First-principles data

At the ωB97M-V//ωB97X-D3(BJ) level, dissociative ionization of gas-phase GeH2F by electron impact to give GeHF⁺ + H + 2e⁻ (remark: not checked against measurements) shows a thermochemical threshold at 0 K of 11.50 eV.
At the HSE06 (relaxed in HSE06) level, an interstitially incorporated O2 molecule in amorphous indium-gallium oxide (In:Ga molar ratio of 3:1) (at a site beside a void where it rests at charge 0 as a triplet O2 molecule, with O bonded to In at 2.57 Å, and O bonded to In at 2.47 Å) (remark: a learned potential made the glass; not checked against measurements, and a related check on crystals missed; one site in one model) shows an effective correlation energy U_eff of 0.22 eV.
At the r2SCAN+rVV10 level, the reaction O-[C3H9Si]* + MoO2Cl2 → O-MoOCl2(O[C3H9Si])* at a full inhibitor layer of (dimethylamino)trimethylsilane (bound by SiMe3(NMe2) + H* → SiC3H9* + C2H7N; 3.9 per nm²) on a-Ta2O5 slab with 4.7 surface OH per nm² (surface cell area 1.27 nm²) (remark: not checked against measurements; one patch of a glass that a learned potential made; the slab has a lower form) shows an energy of the transition state with respect to the separated reactants of 1.87 eV, an activation barrier relative to the adsorbed state of 2.27 eV and a reaction energy to the adsorbed products, relative to the separated reactants of 0.31 eV.
At the HSE06 (relaxed in HSE06) level, interstitial O in amorphous In-Ga-Zn oxide (In:Ga:Zn = 10:1:1) (at a site where it rests at charge 0 as a peroxide ion, with O bonded to Zn at 2.00 Å, In at 2.14 Å, and O bonded to In at 2.17 Å, In at 2.41 Å, Fermi level at the conduction band minimum, against ½O2) (remark: a learned potential made the glass; not checked against measurements, and a related check on crystals missed; one site in one model) shows a defect formation energy E^f[X^q] for q = 0 of 0.73 eV and a defect formation energy E^f[X^q] for q = -2 of -0.53 eV.
At the PBEsol level, a kink in the [1-11]-oriented step on the (110) surface of Mo in No. 229 (non-reconstructed (15 10 -3) vicinal model, 9.9 Å between kinks, 8.7 Å terraces, Mo site with CN = 7 for r_cut = 3.25 Å) shows a z − z_bulk (z along the outward normal of the vicinal surface) of -0.22 Å, an average change from bulk in the lengths of bonds to neighboring atoms of -3.9 % and an εd − EF (occupied states only) of -2.14 eV.
According to harmonic transition-state theory on optB88-vdW//rev-vdW-DF2, the reaction Co(EtCp)2* + H* → Co(EtCp)* + EtCpH* on Si-terminated CoSi2(111) (EtCpH: 1-ethylcyclopentadiene) (remark: the same calculation in rev-vdW-DF2 missed its lab check on barriers; the path may rise further; only an estimate, as no saddle converged) has a log10 of the forward rate constant in s⁻¹ at 200 °C, per site at unit coverages of -8.6, a log10 of the forward rate constant in s⁻¹ at 300 °C, per site at unit coverages of -4.7, a log10 of the forward rate constant in s⁻¹ at 400 °C, per site at unit coverages of -2.0 and a common logarithm of the rate constant of the back reaction in s⁻¹ per site, at 300 °C and unit coverages of -13.0.
According to r2SCAN ΔSCF on r2SCAN+rVV10 geometries, an F atom (bonded to Si) of intact adsorbed SiF2 on amorphous SiO2 surface with OH at an areal density of 4.1 nm⁻² (0.69 nm⁻² coverage) (remark: its lab check passed, but had no case like this; one small patch, and a learned potential made the glass; the surface is metastable, as it has a lower form; at best metastable, as a reacted form is lower) has a F 1s core-electron binding energy (CEBE) from the adsorbate-free substrate's vacuum level on a scale anchored to one measured line of 691.24 eV.
At the HSE06 on r2SCAN geometries level, a Ga atom (bonded to 4 O; 2.62 Å from the defect) at interstitial H (charge +1; as a hydroxyl; nearest metals Zn at 2.4 Å, Zn at 2.5 Å, In at 2.5 Å, Zn at 2.5 Å and Ga at 2.6 Å) in amorphous In-Ga-Zn oxide (In:Ga:Zn = 5:1:6) (remark: such values missed their lab check; a learned potential made the glass) shows a quadrupole interaction constant C_Q of the ⁷¹Ga nucleus of 16.8 MHz.
According to r2SCAN+rVV10, a free-standing ZrO2 slab (parent phase: monoclinic P21/c, orientation: (110), cation layers: 8) (with 3 adsorbed NH3 per face in a 39 Å² surface unit cell) (remark: the same calculation in HSE06 missed its lab check; some molecules are loosely bound and turn easily; sensitive to the arrangement of H; the k-mesh can miss a band edge) has an IE from the bulk valence band edge (two-face mean) of 5.55 eV.
According to RPBE//rev-vdW-DF2, cod adsorbed on Ir(211) (cod: 1,5-cyclooctadiene) (remark: the same calculation in rev-vdW-DF2 missed its lab check) has an Ead (negative = bound) of -1.50 eV and an E_form using CH4 gas and H2 gas as references of 7.80 eV.
At the rev-vdW-DF2//r2SCAN+rVV10 level, the reaction Ga* + 3 HCl(g) + 2 NH3(g) → Ga vacancy holding 3 H + GaCl3(NH3)2(g) at a top Ga atom (originally bonded to 3 O) on pristine β-Ga2O3(010) (1.37 nm² supercell) (remark: not checked against measurements; the surface is metastable, as it has a lower form) shows an overall reaction energy per atom removed of -5.64 eV.
At the PBE0-D3(BJ)/SMD//B3LYP-D4 level, the aqueous cleavage of the Si-O bond of Si(CH3)3-OSi(OH)3 (a cluster model of a silylated oxide or low-k film) by F⁻ with NH4⁺ (3 further explicit waters, etchant at 1 mol/L, its parts already together, associative path) (remark: this method missed its lab check) shows a ΔG of the reactant complex vs. separated reactants (25 °C) of 7.2 kJ mol⁻¹, a ΔG_TS1 relative to the sum of the isolated reactants (Si–F bond making, T = 25 °C) of 84.2 kJ mol⁻¹, a ΔGIM relative to the sum of the isolated reactants (adduct intermediate, T = 25 °C) of 81.6 kJ mol⁻¹, a ΔG‡(TS2) with respect to the separated reactants for Si–O bond scission at 25 °C of 90.5 kJ mol⁻¹ and a free energy of the product complex with respect to the isolated reactants at 25 °C of 36.7 kJ mol⁻¹.
At the ωB97M-V//ωB97X-D3(BJ) level, the gas-phase dissociation TiCl(OMe)2⁺ → TiCl(OMe) + OCH3⁺ (rearranged) (remark: not checked against measurements) shows an E_diss at 0 K of 4.15 eV.
At the harmonic transition-state theory on RPBE//rev-vdW-DF2 level, the reaction CH3C* → CH2C* + H* on Si/Ti-terminated C54-TiSi2(131) (axes a < b < c) shows a log10 kf(200 °C) in s⁻¹ of 7.3, a log10 kf(300 °C) in s⁻¹ of 8.3, a log10 kf(400 °C) in s⁻¹ of 8.9 and a common logarithm of the rate constant of the back reaction in s⁻¹ per site, at 300 °C and unit coverages of 9.6.
According to DD-r2SCAN + one-dimensional multiphonon theory with HSE06 coupling, a vacancy of P in zinc-blende InP in F-43m (net spin 1 μB at charge 0 and 0 μB at charge -1) (remark: one charge is never the lowest (negative U); from an extrapolated curve; other routes probably dominate; such values missed their lab check badly, and real capture can be far faster) has a direct MPE hole capture cross section at room temperature (initial charge -1) of 6.1e-19 cm².
At the r2SCAN+rVV10 level, the band of the Si-O stretch of OH bonded to Si (mixed with the antisymmetric Si-N stretch of NH bonded to two Si; motion of the slab's own bonds; 15 modes per cell) on β-Si3N4(0001) with surface densities of 6.0 nm⁻² for OH and 6.0 nm⁻² for NH (1.5 nm² surface cell) (remark: such values missed their lab check in r2SCAN+rVV10) shows a harmonic wavenumber of the lowest mode in the band of 880 1/cm, a max. harmonic freq. in the band of 952 1/cm, an ω_harm for an E-field along the surface normal of 948 1/cm and a harmonic frequency ω as probed by a surface-parallel IR field of 928 1/cm.
At the transition-state theory on rev-vdW-DF2//r2SCAN+rVV10 level, the reaction MoF6 → MoF5* + F* at a full inhibitor layer of acetylacetone (enol) (bound by Hacac → C5H7O2* + ½ H2; 2.7 per nm²) on bare W(110) surface (10 Pa gas pressure, 1.48 nm² cell) (remark: not checked against measurements; each molecule is taken to wait as the bound ion; from a constrained structure, not a true saddle; the adsorbed precursor is ionized, so this holds only at about one per cell; the inhibitors move aside, over an unknown barrier; the rate leaves out the wait in a deeper state, so may be far too fast; the top may be a constrained point on the way into the layer; with estimated vibrations) shows an Arrhenius activation energy of the reaction from the adsorbed state at 400 °C of 0.92 eV, a log10 of the rate constant from the adsorbed state in s⁻¹ at 400 °C of 5.3 and a log10 of the forward turnover frequency in s⁻¹ at 400 °C, neglecting the reverse reaction of 1.4.
At the ωB97M-V//ωB97X-D3(BJ) level, the reactant complex of the gas-phase abstraction Cu(acac)2 + OH → Cu(CH3C(O)CHC(CH2)O)(acac) + H2O (triplet; acac: acetylacetonate) (remark: not checked against measurements) shows an enthalpy relative to the separated reactants at 298 K of -55.2 kJ mol⁻¹.
According to HSE06 on r2SCAN geometries, a Zn atom (bonded to 4 O; 2.73 Å from the defect) at interstitial H (charge -1; as H on metal; nearest metals Zn at 1.7 Å, Ga at 1.7 Å, Zn at 2.7 Å, Ga at 3.2 Å and Ga at 3.2 Å) in InGaZnO4 in the amorphous phase (remark: such values missed their lab check; a learned potential made the glass; usually not the lowest form at this charge) has a QCC C_Q for Zn-67 of -21.8 MHz.
According to a collision-limit estimate on CCSD(T)//PBE0-D3(BJ), the gas-phase reaction [AlCl2Br]2 → 2 AlCl2Br (remark: not checked against measurements) has an upper bound on log10(k∞/s⁻¹) at 200 °C of 5.5, an upper bound on log10(k∞/s⁻¹) at 300 °C of 7.9 and an upper bound on log10(k∞/s⁻¹) at 400 °C of 9.6.
At the PBEsol + Boltzmann transport with electron-phonon scattering level, GaMg2Li in No. 225 (remark: the same calculation in r2SCAN missed its lab check on Hall coefficients for a constant mean free path) shows a weak-field ordinary Hall coefficient at 295 K of 3.97 ×10⁻¹⁰ m³/C and a lattice-scattering-limited Hall mobility at 295 K of 16 cm² V⁻¹ s⁻¹.
According to r2SCAN+rVV10, a freestanding HfO2 membrane with (101) faces and 2 cation layers, derived from the tetragonal P42/nmc polymorph (indexed with a = 3.6 Å, b = 3.6 Å, c = 5.2 Å, no adsorbates) (remark: not checked against measurements) has an average Bader charge per cation in cation layer 1 from each surface, both sides averaged of 2.67 e.
According to r2SCAN+rVV10, a surface Ti atom (bonded to 7 O; 1.4 Å below the adsorbate-free surface's top heavy atom) beside reacted F2 (split into 2 × F (on Ti)) on bare TiO2 anatase (101) surface (0.86 nm⁻² coverage) (remark: other products may be lower) has a shortest Ti–O bond length of 1.84 Å and a maximum bond distance r_max(Ti–O) of 2.27 Å.
According to PBE0-D3(BJ), the gas-phase reaction SiMe3Et → SiHMe3 + C2H4 has a transition-state imaginary wavenumber (magnitude) of 684 1/cm, a transition-state C-H bond length (bond being broken) of 1.680 Å, a transition-state Si-C bond length (bond being broken) of 2.350 Å and an internuclear distance of the partially formed Si-H bond in the activated complex of 1.629 Å.